r2SCAN+rVV10 predicts that Tl3AgZr2Se6 [C2/m] has a n(Tl 6s) per atom summed over filled states of 1.8, a mean energy of the filled thallium 6s states measured from the valence band edge of -5.24 eV, a n(Tl 6p) per atom summed over filled states of 1.0, a n(Ag 4d) per atom summed over filled states of 9.9, a mean energy of the filled silver 4d states measured from the valence band edge of -3.71 eV and a n(Zr 4d) per atom summed over filled states of 2.6. r2SCAN+rVV10 gives K3PmBi2Se6 [C2/m] a n(Se 4p) per atom summed over filled states of 4.8 and a mean energy of the filled selenium 4p states measured from the valence band edge of -1.44 eV. r²SCAN gives CaRh2Sn [P4/mmm, no. 123] a n(Rh 4d) per atom summed over filled states of 8.7, a mean energy of the filled rhodium 4d states measured from the Fermi level of -2.14 eV, a n(Sn 5s) per atom summed over filled states of 1.4, a mean energy of the filled tin 5s states measured from the Fermi level of -8.21 eV, a n(Sn 5p) per atom summed over filled states of 2.8 and a mean energy of the filled tin 5p states measured from the Fermi level of -3.42 eV. r²SCAN predicts that Y2Pd6B [R-3m, no. 166] has a n(Y 4d) per atom summed over filled states of 1.9, a mean energy of the filled yttrium 4d states measured from the Fermi level of -3.61 eV, a n(Pd 4d) per atom summed over filled states of 9.3, a mean energy of the filled palladium 4d states measured from the Fermi level of -3.78 eV, a n(B 2p) per atom summed over filled states of 2.5 and a mean energy of the filled boron 2p states measured from the Fermi level of -4.74 eV. r²SCAN predicts that ScTiGa [P4/nmm, no. 129] has a n(Sc 3d) per atom summed over filled states of 1.7, a mean energy of the filled scandium 3d states measured from the Fermi level of -1.17 eV, a n(Ti 3d) per atom summed over filled states of 2.9, a mean energy of the filled titanium 3d states measured from the Fermi level of -1.07 eV, a n(Ga 4s) per atom summed over filled states of 1.3 and a mean energy of the filled gallium 4s states measured from the Fermi level of -6.32 eV. r²SCAN predicts that La6CuAu [I4/mmm, no. 139] has a n(Au 5d) per atom summed over filled states of 9.5 and a mean energy of the filled gold 5d states measured from the Fermi level of -4.94 eV. r²SCAN predicts that Ti3Sb2 [Pnma] has a n(Ti 3d) per atom summed over filled states of 3.0, a mean energy of the filled titanium 3d states measured from the Fermi level of -1.65 eV, a n(Sb 5s) per atom summed over filled states of 1.6, a mean energy of the filled antimony 5s states measured from the Fermi level of -10.18 eV, a n(Sb 5p) per atom summed over filled states of 3.8 and a mean energy of the filled antimony 5p states measured from the Fermi level of -3.53 eV. r2SCAN+U gives KFe3(HPO4)2(H2PO4)F2 [C2/c, no. 15] a n(K 3p) per atom summed over filled states of 6.0, a mean energy of the filled potassium 3p states measured from the valence band edge of -13.15 eV, a n(Fe 3d) per atom summed over filled states of 6.2, a mean energy of the filled iron 3d states measured from the valence band edge of -3.35 eV, a n(H 1s) per atom summed over filled states of 0.4 and a mean energy of the filled hydrogen 1s states measured from the valence band edge of -9.51 eV. r²SCAN gives Rh2GeSb [P21/m, no. 11] a n(Sb 5s) per atom summed over filled states of 1.6, a mean energy of the filled antimony 5s states measured from the Fermi level of -10.25 eV, a n(Sb 5p) per atom summed over filled states of 3.1 and a mean energy of the filled antimony 5p states measured from the Fermi level of -4.25 eV. r²SCAN predicts that TiRuZn [I4mm, no. 107] has a n(Ti 3d) per atom summed over filled states of 2.9, a mean energy of the filled titanium 3d states measured from the valence band edge of -2.34 eV, a n(Ru 4d) per atom summed over filled states of 7.6, a mean energy of the filled ruthenium 4d states measured from the valence band edge of -2.71 eV, a n(Zn 3d) per atom summed over filled states of 9.9 and a mean energy of the filled zinc 3d states measured from the valence band edge of -7.48 eV. r²SCAN gives ordered Rb0.5Na0.5F [P4/nmm, no. 129] a n(Rb 4p) per atom summed over filled states of 6.0, a mean energy of the filled rubidium 4p states measured from the valence band edge of -7.54 eV, a n(F 2p) per atom summed over filled states of 5.8 and a mean energy of the filled fluorine 2p states measured from the valence band edge of -0.45 eV. r2SCAN+rVV10 predicts that C9H15NO7S [P1, no. 1] has a n(C 2p) per atom summed over filled states of 2.6, a mean energy of the filled carbon 2p states measured from the valence band edge of -5.12 eV, a n(H 1s) per atom summed over filled states of 0.6, a mean energy of the filled hydrogen 1s states measured from the valence band edge of -5.18 eV, a n(O 2p) per atom summed over filled states of 4.6 and a mean energy of the filled oxygen 2p states measured from the valence band edge of -3.80 eV. r²SCAN gives L21 Ru2TaAl a n(Ru 4d) per atom summed over filled states of 7.4, a mean energy of the filled ruthenium 4d states measured from the Fermi level of -3.12 eV, a n(Ta 5d) per atom summed over filled states of 3.7, a mean energy of the filled tantalum 5d states measured from the Fermi level of -3.67 eV, a n(Al 3p) per atom summed over filled states of 2.2 and a mean energy of the filled aluminum 3p states measured from the Fermi level of -4.00 eV. r2SCAN+rVV10 gives Na(NH3)2Br [C2/c] a n(N 2p) per atom summed over filled states of 4.4, a mean energy of the filled nitrogen 2p states measured from the valence band edge of -4.00 eV, a n(H 1s) per atom summed over filled states of 0.5, a mean energy of the filled hydrogen 1s states measured from the valence band edge of -5.77 eV, a n(Br 4p) per atom summed over filled states of 5.7 and a mean energy of the filled bromine 4p states measured from the valence band edge of -0.45 eV. r2SCAN+rVV10 gives Ac4N2Te2S [C2/m, no. 12] a n(Ac 6d) per atom summed over filled states of 1.6, a mean energy of the filled actinium 6d states measured from the valence band edge of -2.42 eV, a n(Ac 5f) per atom summed over filled states of 0.5, a mean energy of the filled actinium 5f states measured from the valence band edge of -2.10 eV, a n(N 2p) per atom summed over filled states of 3.8 and a mean energy of the filled nitrogen 2p states measured from the valence band edge of -1.04 eV. r²SCAN predicts that Y5PtCu2 [I4/mcm, no. 140] has a n(Y 4d) per atom summed over filled states of 2.1, a mean energy of the filled yttrium 4d states measured from the Fermi level of -1.71 eV, a n(Pt 5d) per atom summed over filled states of 9.0, a mean energy of the filled platinum 5d states measured from the Fermi level of -3.66 eV, a n(Cu 3d) per atom summed over filled states of 9.7 and a mean energy of the filled copper 3d states measured from the Fermi level of -3.29 eV. r2SCAN+rVV10 predicts that bischofite (MgCl2·6H2O) has a n(O 2p) per atom summed over filled states of 5.1, a mean energy of the filled oxygen 2p states measured from the valence band edge of -3.76 eV, a n(H 1s) per atom summed over filled states of 0.4, a mean energy of the filled hydrogen 1s states measured from the valence band edge of -6.65 eV, a n(Cl 3p) per atom summed over filled states of 5.6 and a mean energy of the filled chlorine 3p states measured from the valence band edge of -0.56 eV. r2SCAN+rVV10 gives Rb5Te3 [I4/m, no. 87] a n(Rb 4p) per atom summed over filled states of 6.0, a mean energy of the filled rubidium 4p states measured from the valence band edge of -11.18 eV, a n(Te 5s) per atom summed over filled states of 1.8, a mean energy of the filled tellurium 5s states measured from the valence band edge of -9.18 eV, a n(Te 5p) per atom summed over filled states of 5.2 and a mean energy of the filled tellurium 5p states measured from the valence band edge of -0.73 eV. r2SCAN+rVV10 gives Cs2RhOCl5 [Cmcm, no. 63] a n(Cl 3p) per atom summed over filled states of 5.5 and a mean energy of the filled chlorine 3p states measured from the valence band edge of -1.40 eV. r2SCAN+rVV10 predicts that Cs2Ag2UTe4 [C2/m] has a n(Cs 5p) per atom summed over filled states of 6.0, a mean energy of the filled cesium 5p states measured from the valence band edge of -9.08 eV, a n(Ag 4d) per atom summed over filled states of 9.9, a mean energy of the filled silver 4d states measured from the valence band edge of -4.22 eV, a n(U 6d) per atom summed over filled states of 2.4 and a n(U 5f) per atom summed over filled states of 3.0. r²SCAN predicts that AgSnTeO6 [C2/c, no. 15] has a n(Te 5s) per atom summed over filled states of 0.7, a mean energy of the filled tellurium 5s states measured from the valence band edge of -9.94 eV, a n(Te 5p) per atom summed over filled states of 1.3, a mean energy of the filled tellurium 5p states measured from the valence band edge of -5.71 eV, a n(O 2p) per atom summed over filled states of 5.0 and a mean energy of the filled oxygen 2p states measured from the valence band edge of -2.98 eV. r2SCAN+rVV10 gives CeYH2Cl4 [P-6m2, no. 187] a n(Cl 3p) per atom summed over filled states of 5.4 and a mean energy of the filled chlorine 3p states measured from the valence band edge of -4.52 eV. r²SCAN gives Y2Pt4ZnSi3 [P-4m2, no. 115] a n(Y 4d) per atom summed over filled states of 2.1, a mean energy of the filled yttrium 4d states measured from the Fermi level of -2.89 eV, a n(Pt 5d) per atom summed over filled states of 9.0, a mean energy of the filled platinum 5d states measured from the Fermi level of -4.29 eV, a n(Zn 3d) per atom summed over filled states of 9.9 and a mean energy of the filled zinc 3d states measured from the Fermi level of -7.57 eV. r2SCAN+rVV10 gives Rb3Ge2Cl7 [I4/mmm, no. 139] a n(Rb 4p) per atom summed over filled states of 6.0, a mean energy of the filled rubidium 4p states measured from the valence band edge of -11.37 eV, a n(Ge 4s) per atom summed over filled states of 1.9, a mean energy of the filled germanium 4s states measured from the valence band edge of -7.00 eV, a n(Ge 4p) per atom summed over filled states of 1.6 and a n(Cl 3p) per atom summed over filled states of 5.5.